DFT results

Ru₄Hf₃Mg (space group P4/mmm, No. 123); r2SCAN; mean Bader atomic volume of magnesium: 5.3 Å³; mean Bader atomic volume of hafnium: 12.7 Å³; mean Bader atomic volume of ruthenium: 21.9 Å³
InMo4O6 (space group P4/mbm); r²SCAN+U; mean Bader atomic volume of indium: 21.5 Å³; mean Bader atomic volume of molybdenum: 12.7 Å³; mean Bader atomic volume of oxygen: 12.1 Å³
Ga₂Ba₃Ge₃ (space group Cmcm, No. 63); r2SCAN; mean Bader atomic volume of barium: 29.8 Å³; mean Bader atomic volume of gallium: 21.9 Å³; mean Bader atomic volume of germanium: 32.0 Å³
layered Li2MnO3 (space group C2/m); r²SCAN+U; mean Bader atomic volume of lithium: 2.8 Å³; mean Bader atomic volume of manganese: 6.5 Å³; mean Bader atomic volume of oxygen: 12.4 Å³
Cu₂RhSr₂ (space group Immm, No. 71); r2SCAN; mean Bader atomic volume of strontium: 19.9 Å³; mean Bader atomic volume of rhodium: 29.3 Å³; mean Bader atomic volume of copper: 20.5 Å³
ZnIrTi₆ (space group Amm2, No. 38); r2SCAN; mean Bader atomic volume of titanium: 13.3 Å³; mean Bader atomic volume of iridium: 29.0 Å³; mean Bader atomic volume of zinc: 20.3 Å³
Al₈Y₃La (space group R3m, No. 160); r2SCAN; mean Bader atomic volume of lanthanum: 23.2 Å³; mean Bader atomic volume of yttrium: 17.3 Å³; mean Bader atomic volume of aluminum: 21.8 Å³
La3Pd3Zn (space group Cmcm); r2SCAN; mean Bader atomic volume of lanthanum: 23.8 Å³; mean Bader atomic volume of palladium: 25.3 Å³; mean Bader atomic volume of zinc: 19.5 Å³
AlGa₁₀Mg₆ (space group P3̄1m, No. 162); r2SCAN; mean Bader atomic volume of magnesium: 6.5 Å³; mean Bader atomic volume of gallium: 26.1 Å³; mean Bader atomic volume of aluminum: 19.5 Å³
FeBi₃O₆ (space group Cmc2₁, No. 36); r²SCAN+U; mean Bader atomic volume of bismuth: 18.6 Å³; mean Bader atomic volume of iron: 10.5 Å³; mean Bader atomic volume of oxygen: 14.7 Å³
RbCu2I3 (space group Pnma); r²SCAN+rVV10; mean Bader atomic volume of rubidium: 29.5 Å³; mean Bader atomic volume of copper: 14.8 Å³; mean Bader atomic volume of iodine: 46.0 Å³
Zn₅Mg₃ (space group Cmmm, No. 65); r2SCAN; mean Bader atomic volume of magnesium: 6.3 Å³; mean Bader atomic volume of zinc: 22.7 Å³
Hf2ZrAlN (space group Cmcm); r2SCAN; mean Bader atomic volume of hafnium: 16.4 Å³; mean Bader atomic volume of zirconium: 16.3 Å³; mean Bader atomic volume of aluminum: 23.3 Å³; mean Bader atomic volume of nitrogen: 12.1 Å³
Zr7PS12 (space group R-3); r2SCAN; mean Bader atomic volume of zirconium: 12.6 Å³; mean Bader atomic volume of phosphorus: 24.2 Å³; mean Bader atomic volume of sulfur: 28.9 Å³
Au₅Pd₆Hf (space group Cmmm, No. 65); r2SCAN; mean Bader atomic volume of hafnium: 12.1 Å³; mean Bader atomic volume of palladium: 15.7 Å³; mean Bader atomic volume of gold: 17.8 Å³
CaBaSiO₄ (space group P2₁/m, No. 11); r2SCAN; mean Bader atomic volume of barium: 24.6 Å³; mean Bader atomic volume of calcium: 11.9 Å³; mean Bader atomic volume of silicon: 2.8 Å³; mean Bader atomic volume of oxygen: 16.6 Å³
NbGd₃O₇ (space group P1̄, No. 2); r2SCAN; mean Bader atomic volume of gadolinium: 14.6 Å³; mean Bader atomic volume of niobium: 8.9 Å³; mean Bader atomic volume of oxygen: 14.1 Å³
ZnFeTa₄ (space group P4/mcc, No. 124); r2SCAN; mean Bader atomic volume of tantalum: 16.8 Å³; mean Bader atomic volume of iron: 14.5 Å³; mean Bader atomic volume of zinc: 15.5 Å³
AuCu₆Pt₅ (space group Cmmm, No. 65); r2SCAN; mean Bader atomic volume of platinum: 17.1 Å³; mean Bader atomic volume of copper: 10.2 Å³; mean Bader atomic volume of gold: 17.0 Å³
Al₁₂Zn₃Cu (space group P4/mmm, No. 123); r2SCAN; mean Bader atomic volume of copper: 17.2 Å³; mean Bader atomic volume of zinc: 17.3 Å³; mean Bader atomic volume of aluminum: 14.8 Å³
Hf2AgZn3 (space group Fmmm); r2SCAN; mean Bader atomic volume of hafnium: 15.7 Å³; mean Bader atomic volume of silver: 20.8 Å³; mean Bader atomic volume of zinc: 16.8 Å³
ScAgSe₂ (space group Cm, No. 8); r2SCAN; mean Bader atomic volume of silver: 19.7 Å³; mean Bader atomic volume of scandium: 11.0 Å³; mean Bader atomic volume of selenium: 28.6 Å³
Pt₂RhRu (space group R3m, No. 160); r2SCAN; mean Bader atomic volume of ruthenium: 13.3 Å³; mean Bader atomic volume of rhodium: 13.6 Å³; mean Bader atomic volume of platinum: 15.5 Å³
Y₅SiTe₅ (space group C2/m, No. 12); r²SCAN+rVV10; mean Bader atomic volume of yttrium: 16.6 Å³; mean Bader atomic volume of silicon: 37.3 Å³; mean Bader atomic volume of tellurium: 43.3 Å³